At the LAK on r2SCAN geometries level, an In atom (bonded to 6 O; 3.39 Å from the defect) at an O vacancy (charge +2; the missing O was bonded to 2 In, 1 Ga and 1 Zn; nearest metals Ga at 2.1 Å, In at 2.4 Å, Zn at 2.6 Å, In at 2.8 Å and Zn at 3.2 Å) in glassy InGaZnO$_4$ (remark: such values missed their lab check, which had only other elements; a learned potential made the glass; includes a lasting rearrangement of the glass) shows a quadrupole coupling C_Q of ¹¹⁵In of 231 MHz. According to LAK on r2SCAN geometries, an In atom (bonded to 5 O at 1.99 to 2.31 Å) in amorphous In-Ga-O with In:Ga = 3:1 (defect-free, melt-quenched sample 4) (remark: such values missed their lab check, which had only other elements; a learned potential made the glass) has a quadrupole coupling C_Q of ¹¹⁵In of -421 MHz. According to LAK on r2SCAN geometries, an In atom (bonded to 6 O; 2.60 Å from the defect) at interstitial H (charge +1; as a hydroxyl; nearest metals In at 2.6 Å, Zn at 2.7 Å, In at 2.7 Å, Ga at 2.7 Å and In at 2.8 Å) in a-In–Ga–Zn–O with cation ratio In:Ga:Zn = 3:1:1 (remark: such values missed their lab check, which had only other elements; a learned potential made the glass) has a quadrupole coupling C_Q of ¹¹⁵In of 229 MHz. At the HSE06 on r2SCAN geometries level, an In atom (bonded to 5 O at 2.08 to 2.18 Å) in amorphous In-Zn-O with In:Zn = 1:2 (defect-free, melt-quenched sample 2) (remark: such values missed their lab check, which had only other elements; a learned potential made the glass) shows a quadrupole coupling C_Q of ¹¹⁵In of 158 MHz. At the HSE06 on r2SCAN geometries level, an In atom (bonded to 6 O; 3.97 Å from the defect) at an O vacancy holding one H (charge +1; as H on metal; the missing O was bonded to 1 In and 3 Ga; nearest metals Ga at 2.1 Å, Ga at 2.1 Å, In at 2.2 Å, Ga at 2.4 Å and Ga at 3.2 Å) in amorphous In-Ga-O with In:Ga = 1:2 (remark: such values missed their lab check, which had only other elements; a learned potential made the glass) shows a quadrupole coupling C_Q of ¹¹⁵In of 206 MHz. At the HSE06 on r2SCAN geometries level, an In atom (bonded to 6 O at 2.12 to 2.22 Å) in amorphous In-Ga-Zn oxide (In:Ga:Zn = 4:2:3) (defect-free, quenched sample 6) (remark: such values missed their lab check, which had only other elements; a learned potential made the glass) shows a quadrupole coupling C_Q of ¹¹⁵In of 117 MHz. At the HSE06 on r2SCAN geometries level, an In atom (bonded to 5 O; 3.75 Å from the defect) at interstitial H (charge -1; as H on metal; nearest metals Ga at 1.7 Å, Ga at 1.7 Å, Ga at 2.8 Å, Ga at 3.1 Å and Zn at 3.3 Å) in a-In–Ga–Zn–O with cation ratio In:Ga:Zn = 2:1:1 (remark: such values missed their lab check, which had only other elements; a learned potential made the glass; usually not the lowest form at this charge; the sign means little, as η is near 1) shows a quadrupole coupling C_Q of ¹¹⁵In of -169 MHz. According to r2SCAN meta-GGA, an In atom (bonded to 4 O and 1 H; to 4 O without the defect; 2.05 Å from the defect) at interstitial H (charge -1; as H on metal; nearest metals Zn at 1.6 Å, In at 2.0 Å, Zn at 2.8 Å, Zn at 3.5 Å and Zn at 3.6 Å) in a-In–Ga–Zn–O with cation ratio In:Ga:Zn = 2:1:2 (remark: such values missed their lab check, which had only other elements; a learned potential made the glass; usually not the lowest form at this charge) has a quadrupole coupling C_Q of ¹¹⁵In of 263 MHz and a field-gradient asymmetry η of 0.27. At the LAK on r2SCAN geometries level, an In atom (bonded to 5 O; to 6 O without the defect; 2.63 Å from the defect) at an O vacancy (charge +2; the missing O was bonded to 3 In; nearest metals In at 2.3 Å, In at 2.6 Å, In at 2.6 Å, Zn at 2.9 Å and In at 2.9 Å) in a-In–Ga–Zn–O with cation ratio In:Ga:Zn = 5:1:3 (remark: such values missed their lab check, which had only other elements; a learned potential made the glass) shows a quadrupole coupling C_Q of ¹¹⁵In of 78 MHz. At the HSE06 on r2SCAN geometries level, an In atom (bonded to 5 O and 1 H; to 5 O without the defect; 2.01 Å from the defect) at an O vacancy holding two H (charge +2; as one H on metal and a hydroxyl; the missing O was bonded to 1 In, 2 Ga and 1 Zn; nearest metals Ga at 1.7 Å, Ga at 2.2 Å, In at 2.4 Å, Zn at 2.5 Å and Zn at 3.6 Å) in a-In–Ga–Zn–O with cation ratio In:Ga:Zn = 1:2:1 (remark: such values missed their lab check, which had only other elements; a learned potential made the glass) shows a quadrupole coupling C_Q of ¹¹⁵In of -287 MHz. According to r2SCAN meta-GGA, an In atom (bonded to 6 O; 3.99 Å from the defect) at an O vacancy holding one H (charge +1; as H on metal; the missing O was bonded to 4 In; nearest metals In at 1.8 Å, In at 2.6 Å, In at 2.6 Å, In at 3.6 Å and In at 3.6 Å) in glassy In$_2$O$_3$ (remark: such values missed their lab check, which had only other elements; a learned potential made the glass; includes a lasting rearrangement of the glass) has a quadrupole coupling C_Q of ¹¹⁵In of 121 MHz and a field-gradient asymmetry η of 0.17. At the r2SCAN with semicore states level, an In atom (bonded to 6 O at 2.03 to 2.47 Å) in amorphous In-Ga-O with In:Ga = 1:1 (defect-free, melt-quenched sample 3) (remark: such values missed their lab check, which had only other elements; a learned potential made the glass) shows a quadrupole coupling C_Q of ¹¹⁵In of 205 MHz.